First-principles data

1. β-HgO2: r2SCAN+D4 density 8.70 g/cc, decomposition energy (negative if stable) 302 meV/atom
2. orthorhombic TiGeO4 (Cmcm, orthorhombic): r²SCAN density 4.40 g/cc, decomposition energy (negative if stable) 137 meV/atom, cohesive energy 5.76 eV atom⁻¹
3. trigonal RhRuLi4Si3 (P3m1, trigonal): r²SCAN density 4.38 g/cc, decomposition energy (negative if stable) 144 meV/atom, cohesive energy 3.95 eV atom⁻¹, electronic DOS g(E_F) 0.21 per eV per atom
4. Nd2Ti2O7 (Fd-3m): r²SCAN density 5.99 g/cc, decomposition energy (negative if stable) 45 meV/atom; vs measured: Nd2Ti2O7 (P21/m): density = 5850 kg/m³
5. AgBi2 (R3m): r²SCAN density 9.72 g/cc, decomposition energy (negative if stable) 221 meV/atom, cohesive energy 2.26 eV atom⁻¹, electronic DOS g(E_F) 0.43 per eV per atom
6. hexagonal GaAu2Sr2Si (P-6m2, hexagonal): r²SCAN density 7.29 g/cc, decomposition energy (negative if stable) 39 meV/atom, cohesive energy 3.68 eV atom⁻¹, electronic DOS g(E_F) 0.64 per eV per atom
7. KBa4B3N6 (Im-3m): r²SCAN density 4.49 g/cc, decomposition energy (negative if stable) -20 meV/atom, cohesive energy 5.17 eV atom⁻¹
8. cubic TcMoW2 (Fm-3m, cubic): r²SCAN density 15.12 g/cc, decomposition energy (negative if stable) 21 meV/atom, cohesive energy 6.94 eV atom⁻¹, electronic DOS g(E_F) 0.73 per eV per atom
9. orthorhombic BaSi6ON8 (Imm2, orthorhombic): r²SCAN density 3.77 g/cc, decomposition energy (negative if stable) -9 meV/atom, cohesive energy 5.99 eV atom⁻¹
10. orthorhombic AgNa2Sb (Cmcm, orthorhombic): r2SCAN+rVV10 density 4.46 g/cc, decomposition energy (negative if stable) -30 meV/atom, cohesive energy 2.48 eV atom⁻¹
11. triclinic ordered RbIn0.5Al0.5F3 (P-1, triclinic): r2SCAN+rVV10 density 4.23 g/cc, decomposition energy (negative if stable) 58 meV/atom, cohesive energy 4.51 eV atom⁻¹
12. monoclinic VSbO4 (P2_1/m, monoclinic): r2SCAN+rVV10 density 4.30 g/cc, cohesive energy 5.28 eV atom⁻¹; vs measured: VSbO4 (P42/mnm): density = 5980 kg/m³, or 5.98 g/cm³
13. orthorhombic Mo3Hg2Te3 (Cmcm, orthorhombic): r2SCAN+rVV10 density 8.60 g/cc, cohesive energy 3.56 eV atom⁻¹, electronic DOS g(E_F) 0.223 per eV per atom
14. Pt5InSi (P4/mmm): r²SCAN density 16.69 g/cc, decomposition energy (negative if stable) -5 meV/atom, cohesive energy 5.67 eV atom⁻¹, electronic DOS g(E_F) 0.42 per eV per atom
15. monoclinic DyO2H2Cl (P2_1/m, monoclinic): rev-vdW-DF2 density 5.47 g/cc, decomposition energy (negative if stable) -48 meV/atom
16. NaNb2O4Br3 (Cmm2): r2SCAN+rVV10 density 4.01 g/cc, decomposition energy (negative if stable) 68 meV/atom, cohesive energy 5.24 eV atom⁻¹